When monoclinic BaCa2CdCl8 (#10) is calculated with HSE06, the calculated least direct gap is 5.56 eV and the calculated band gap with spin-orbit coupling is 5.54 eV.

We ran r2SCAN on trigonal Rb3TlOs2O8 (#164) and found that its calculated least direct gap is 1.24 eV and its calculated band gap with spin-orbit coupling is 0.95 eV.